Calculations on the (11-22) surface of HfNbMn3Ge (space group P63mc) with r2SCAN yield a surface energy σ of 1.94 J/m^2.